First-principles data

wurtzite aluminium nitride, Ti_Al–Li_Al center, charge 0, spin 1/2, about Cs symmetry, nucleus: N with 4 Al at 1.89 to 1.90 Å, 2.89 Å from the atom with the most spin
functional: r2SCAN on HSE06 geometries
¹⁴N quadrupole coupling constant e²qQ/h: 0.21 MHz
Voronoi spin population of the atom: 0.047 electrons

β-Si3N4 (P63/m), Cd on Si's site, charge 0, spin 1, about Cs symmetry, nucleus: N with 2 Si at 1.71 Å and 1 Cd at 2.13 Å, 3.22 Å from the atom with the most spin
functional: r2SCAN on HSE06 geometries
¹⁴N quadrupole coupling constant e²qQ/h: 3.28 MHz
Voronoi spin population of the atom: 0.537 electrons

hexagonal gallium mononitride, Mo_i, charge +3, spin 3/2, about Cs symmetry, nucleus: N with 4 Ga at 2.02 to 2.07 Å and 1 Mo at 2.19 Å, 2.19 Å from the atom with the most spin, mean of 2 alike
functional: r2SCAN on HSE06 geometries
¹⁴N quadrupole coupling constant e²qQ/h: -0.40 MHz
Voronoi spin population of the atom: 0.111 electrons